Simulation summary

With GFN1-xTB (tight binding), we obtain for Si4GeSn3 in Pmm2, No. 25 ((010) in-plane biaxial strain of -0.8%) (remark: without LO-TO splitting) a highest-frequency Γ mode without LO–TO splitting of 480 cm^-1.
With DFT (PBEsol), we obtain for Ba3SSe2 in Immm (remark: doubtful) a conduction-band effective mass of 0.41 m_e.
Calculations on GaNa4I5 in C2/m, No. 12 with PET-MAD-S 1.6 (machine-learned potential) yield an atomic volume of 33.6 Å^3/atom.
With optB88-vdW, we obtain for CoGe2 (cobalt digermanide) in Fm-3m, No. 225 (at the lattice parameters of CoSi2) (remark: without LO-TO splitting) a highest-frequency Γ mode without LO–TO splitting of 296 cm^-1.